Q: What does r2SCAN meta-GGA give for PtAgAu2 in Cm, no. 8?
A: The EFG tensor eigenvalue V_zz for Ag is -3.09 ×10²¹ V/m² and the silver electric field gradient (EFG) asymmetry parameter is 0.98.